Calculated properties

According to ωB97X-D3(BJ), the NiCl2···H pre-reaction complex for gas-phase abstraction leading to NiCl + HCl (multiplicity = 2) has an entropy difference ΔS vs. free reactants (298 K, 1 bar) of -93.6 J/(mol K), a r(Ni–H) for the extra bond linking the two reactants of 1.40 Å, a Mayer bond index of the additional Ni–H bond joining the two reactants of 0.82, a Hirshfeld charge of the first reactant fragment of -0.08 e and a net spin population on the first reactant fragment of 1.08.
According to HSE06-D3(BJ)//r2SCAN+rVV10, bis(cyclopentadienyl)dimethylhafnium adsorbed on a full inhibitor layer of trimethoxy(propyl)silane (bound by Si(nPr)(OMe)3 + H* → SiC5H13O2* + CH4O; 2.5 per nm²), less one molecule per cell, on amorphous HfO2 surface with an OH density of 6.7 nm⁻² (slab cell with a surface area of 1.19 nm²) (remark: not checked against measurements; one patch of a glass that a learned potential made) has an E_ads of the molecule (negative = bound) of -1.15 eV.
According to harmonic transition-state theory on rev-vdW-DF2, Al(CH3)2(ads) + TiF4(ads) → Al(CH3)2F(ads) + TiF3(ads) on Al-terminated γ-TiAl(110) (remark: this method missed its lab check on barriers) has a log10 of the forward rate constant in s⁻¹ at 200 °C, per site at unit coverages of 7.1, a log10 of the forward rate constant in s⁻¹ at 300 °C, per site at unit coverages of 8.0, a log10 of the forward rate constant in s⁻¹ at 400 °C, per site at unit coverages of 8.6 and a common logarithm of the rate constant of the back reaction in s⁻¹ per site, at 300 °C and unit coverages of 11.0.
According to harmonic transition-state theory on optB88-vdW//rev-vdW-DF2, the elementary step CH3C(CH)N* + * → CH3C(C)N* + H* on Co(0001) (remark: the same calculation in rev-vdW-DF2 missed its lab check on barriers) has a decadic logarithm of the forward rate coefficient in s⁻¹ at 200 °C of 6.8, a decadic logarithm of the forward rate coefficient in s⁻¹ at 300 °C of 8.0, a decadic logarithm of the forward rate coefficient in s⁻¹ at 400 °C of 8.8 and a common logarithm of the rate constant of the back reaction in s⁻¹ per site, at 300 °C and unit coverages of 8.2.
According to optB88-vdW//r2SCAN+rVV10, the reaction [C4H10N]* + MoCl5 → Cl* + [C4H10N]MoCl4 at a full inhibitor layer of butylamine (bound by BuNH2 → C4H10N* + ½ H2; 6.1 per nm²) on clean W(110) (slab cell with a surface area of 1.48 nm²) (remark: not checked against measurements; the top may be a constrained point on the way into the layer) has an apparent barrier (transition state vs. separated reactants) of 0.44 eV.
At the r2SCAN-D4/SMD//B3LYP-D4 with 12 explicit outer waters level, the aqueous-phase ligand exchange between [RuF4(H2O)2] and F⁻ yielding [RuF5(H2O)]⁻ + H2O (remark: the same calculation in ωB97M-V/SMD missed its lab check; the method's mean absolute error on like measurements is 1.9 log units) shows a log10 of the stability constant at 25 °C of -0.3.
At the r2SCAN+rVV10 level, the band of the Si-O stretch of OH bonded to Si (the lower in wavenumber of 2 such; one mode per cell) at the reacting site after the step O-SiH3* + H2O → O-SiH2(OH)* + H2 (earlier: SiH3(NiPr2) binds at O-H and loses NiPr2 as HNiPr2) on low-cristobalite SiO2(101) (single-silanol coverage: 4.9 nm⁻²) (A_cell = 1.6 nm²) (remark: the product may have lower forms) shows an average interatomic distance in the bonds that stretch of 1.645 Å, a longitudinal Cartesian force constant between the bonded atoms of 25.2 eV/Å² and a weight of the assigned motion in the band of 76 %.
According to HSE06 on r2SCAN geometries, a Ga atom (bonded to 4 O; 3.25 Å from the defect) at interstitial H (charge +1; as a hydroxyl; nearest metals Zn at 2.6 Å, In at 2.7 Å, In at 2.8 Å, Ga at 3.2 Å and Ga at 3.2 Å) in a-InGaZnO4 at a low density of 5.53 g/cm³ (remark: such values missed their lab check; a learned potential made the glass; includes a lasting rearrangement of the glass; the sign means little, as η is near 1) has a ⁷¹Ga quadrupolar coupling constant C_Q of -14.6 MHz.
According to r2SCAN+rVV10, layered hexagonal (held flat) AlN with B on 16.7% of the cation sites and Y on 16.7% of the cation sites (stress-free, one quasi-random Al32B8Y8N48 cell) has a V/N_cation of 22.10 Å3 and an axial ratio c/a of 1.340.
According to r2SCAN-D4//ωB97X-D3(BJ), the gas-phase ion-pair formation e⁻ + Zr(SiCl3)Cl3 → Zr(SiCl3)Cl2⁺ (rearranged) + Cl⁻ + e⁻ (remark: not checked against measurements) has a 0 K thermochemical limit for the reaction of 7.92 eV.
According to rev-vdW-DF2, the elementary step MoOF3* + * → MoF3* + O* on Mo(111) (remark: this method missed its lab check) has an intrinsic activation energy of the surface step, from the adsorbed reactant of 0.69 eV.
At the TASK on r2SCAN geometries level, heavily Ti-doped ZnO (P6₃mc) at a doping level of 8.8×10²⁰ cm⁻³ (2.08% of Zn replaced) (periodic charge-neutral doping, pristine r2SCAN lattice constants, SOC not included) (remark: not checked against measurements) shows a change in VBM energy due to doping, with the host atom cores as reference of -0.021 eV, a spectral weight retained by the valence band edge of 87 %, a fraction of the valence band edge state on titanium of 0.1 %, an energy of the minority-spin valence band edge relative to the majority-spin edge of 0.000 eV, a ΔE_CBM (doped minus undoped, host cores aligned) of -0.057 eV and a conduction-band-edge spectral weight after doping of 99 %.
According to DFT-PBEsol, MoSi2 (C11b), (112)[1-10] symmetric tilt GB, Cl on Mo site (one impurity atom per 0.82 nm²) (remark: not checked against measurements) has a Rice-Wang strengthening energy per solute atom (positive = strengthening, negative = embrittling), solute in its most stable site on either fracture surface of -4.61 eV.
According to HSE06+rVV10 on r2SCAN+rVV10 geometries, single Ru atom on unsupported 1H-phase WS2 monolayer with a W vacancy and three of the S atoms bonded to it also missing, cut from the upper face (adsorbed from above, 77-atom sheet supercell) has a highest occupied eigenvalue aligned to the electrostatic vacuum potential on the atom's side of -5.87 eV and a lowest unoccupied eigenvalue aligned to the electrostatic vacuum potential on the atom's side of -5.03 eV.
At the transition-state theory on rev-vdW-DF2//r2SCAN+rVV10 level, the reaction O-H* + WCl5 → O-WCl4* + HCl at a full inhibitor layer of (dimethylamino)trimethylsilane (bound by SiMe3(NMe2) + H* → SiC3H9* + C2H7N; 2.7 per nm²) on amorphous Al2O3 surface with an OH density of 7.2 nm⁻² (surface cell area 1.11 nm², p = 10 Pa) (remark: not checked against measurements; from a constrained structure, not a true saddle; one patch of a glass that a learned potential made; the slab has a lower form; with estimated vibrations) shows an Arrhenius activation energy Ea with the adsorbed state as initial state, T = 400 °C of 1.48 eV, a decadic logarithm of the rate coefficient in s⁻¹ for reaction out of the adsorbed state at 400 °C of 1.3, a base-10 logarithm of the reverse rate coefficient in s⁻¹ at 400 °C of 8.7 and a log10 of the reactive uptake coefficient at 400 °C of -12.2.
At the r2SCAN+rVV10 level, Sc-for-Ga substitution at the (21-30) 180° domain wall of wurtzite-structure GaN (IDB* inversion domain boundary, kinks every 2½ unit cells, wall step by motion of these kinks, defect charge 0, 1 defect per 87 Å² of wall) shows a shortest scandium bond at the most stable domain-wall position of 2.02 Å, a net atomic charge of Sc from Bader analysis, most stable site at the DW of 1.89 e, a shortest bond distance around Sc in the more stable domain of 2.05 Å and a net atomic charge of Sc from Bader analysis, preferred domain of 1.90 e.
According to HSE06 (partly with r2SCAN force constants) + T-matrix and Boltzmann transport, a Sc substitutional in C (space group Fd-3m) (N_defect = 1e20 cm^-3, charge state +1, free-carrier scattering omitted) (remark: the same calculation in r2SCAN missed its lab check on dopants that give free carriers; rough, as its electronic state depends on the k-points) has a thermal conductivity (lattice part, 200 K) of 916 W m⁻¹ K⁻¹, a thermal conductivity (lattice part, 400 K) of 454 W m⁻¹ K⁻¹ and a thermal conductivity (lattice part, 600 K) of 395 W m⁻¹ K⁻¹.
At the r2SCAN+rVV10 level, the reaction Ga(CH3)3(g) → Ga(CH3)2* + CH3* (dissociative adsorption; Ga(CH3)2 goes to the P atom and CH3 to the In atom) at two bonded surface atoms (bare In and bare P) on clean InP(110) (1.47 nm² cell) (remark: charges from the smooth valence density) shows a total Bader charge of the atoms that came from the gas (at the transition state) of 0.02 e and a total Bader charge of the atoms that came from the gas (with the products adsorbed) of 0.02 e.
According to LAK, O vacancy (V_O) in an MIM stack of amorphous HfO2 with Ru(0001) electrodes (mixed Hf/Ru site (3 Hf, 1 Ru), 2.2 Å from the electrode's outermost plane at interface 1, 10.5×10¹³ cm⁻²) (remark: one site in one model; includes a wider rearrangement of the stack; far spins add noise; not checked against measurements) has an E_f at the electrode's EF (O2 molecule reference) of 3.82 eV, a ΔE(O at this site → O interstitial inside the metal electrode), negative if downhill of 4.91 eV and a segregation energy of this site's O to the nearer interface (negative = segregation favored) of 0.35 eV.
According to rev-vdW-DF2//r2SCAN+rVV10, the reaction HCl(g) → HCl(surface, split or whole) on clean (110) surface of rutile-phase SnO2 following HCl adsorption to a coverage of 3.1 molecules/nm² (A = 1.29 nm² per surface cell) (remark: not checked against measurements; sensitive to the slab's thickness) has an average reaction energy from zero to this coverage of -2.00 eV and an avg. reaction energy, initial coverage 2.3 nm⁻², final coverage as stated of -1.70 eV.
According to hybrid DFT (HSE06), an N dangling bond (backed by two Si) near the interface of SiO2 on Si3N4 (4.4 Å into the amorphous Si3N4 from interface 1) (remark: one site in one model; the glass itself may hold the carrier; this method missed its lab check) has a (+1/0) charge transition level above the a-Si3N4 VBM of 0.15 eV.
According to HSE06-D3(BJ)//r2SCAN+rVV10, the reaction GaCl3(g) + H* → GaCl2* + HCl(g) (exchange with a surface group; the two bonds swap partners) at a surface Si atom on H-passivated Si(110) (lateral cell area of 1.25 nm²) (remark: not checked against measurements; a higher saddle may lie on the way; other bonds change too) has an activation energy with respect to the adsorbed reactant of 1.49 eV, an apparent activation energy (TS relative to the separated reactants) of 0.78 eV, a reverse reaction barrier relative to the adsorbed product state of 0.96 eV and an overall barrier height, largest energy difference between any state and a later, higher one, counting desorption of 1.49 eV.
According to r2SCAN with HSE06 band edges + a hydrogenic model with r2SCAN's band mass, Cl substituting for O in β-Ga2O3 (space group C2/m) (4i site, CN = 3 (Ga), d_avg = 1.91 Å, optimal growth limit for incorporation, with μ_Cl − μ_Cl(elemental) = -1.74 eV and μ_O − μ_O(elemental) = -3.37 eV) (remark: not converged with the cell's size; not checked against measurements) has a formation energy at the VBM for charge state 0 of 2.18 eV.
At the r2SCAN+rVV10 level, the reaction BH3(g) → BH2* + H* (dissociative adsorption) at the two atoms of one dimer (bare Ge and bare Ge) on clean Ge(001)-(2×1) surface, εxx = εyy = −1.5% (lateral cell area of 2.48 nm²) shows a ZPE shift of the forward reaction barrier, from the adsorbed state of -0.05 eV, a ΔE_ZPE of the TS with respect to the separated reactants of 0.04 eV and a ZPE shift of the initial-state adsorption energy (before reaction) of 0.09 eV.